First-principles data

- Al6Au3CuPd6Ni2 (001) surface (Cm): PET-MAD MLIP molecular adsorption energy of CH4 (MLIP-relaxed structures) -0.18 eV